Within PBEsol, a (010)-oriented BaPdCl$_{4}$ surface (Pbcn, #60) (film 12.4 angstroms in thickness) is found to have a computed E$_{gap}$ of 1.45 eV.
A neutral bismuth vacancy (V$_{Bi}$) (site 2 of 3) in Bi$_{3}$SbSeTe$_{5}$ (Cm, #8) (cell size N$_{atoms}$ = 30) was studied in rVV10, where its computed maximum gap around the Fermi energy equals 0.385 eV and its computed electronic gap between occupied and empty levels equals 0.000 eV.
a (010)-oriented ThTlTe$_{2}$Br surface (P2$_{1}$/m, #11) (film 8.9 angstroms in thickness) was studied in r2SCAN, where its computed minimum vertical band gap equals 1.938 eV.
Within PET-OMAD-S (machine-learned potential), Y$_{2}$Pt$_{2}$Bi (P4/mbm, #127) is found to have a volume of 22.0 Å^3/atom.
Within r2SCAN+rVV10, Ni$_{2}$AuCu$_{8}$ (C2/m, #12) is found to have a N(E) within ~0.4 eV of E$_{F}$ of 0.491 states/eV per atom.
Within vdW-DF-cx, a (001)-oriented TaIr$_{2}$ surface (I4$_{1}$/amd, #141) (film 12.0 angstroms in thickness) is found to have an E$_{vac}$ − E$_{F}$ of 4.80 eV.
Mg4In3 (Immm) was studied in r2SCAN, where its ΔE$_{f}$ equals -0.12 eV per atom.
The neutral hydrogen interstitial (H$_{i}$) in ordered Ga$_{0.5}$Al$_{0.5}$P (P3m1, #156) (relative to the pure elements, supercell of 36 atoms) was studied in vdW-DF-cx (remark: doubtful: it includes the strain energy of another functional's geometry), where its energy of formation equals 1.95 eV.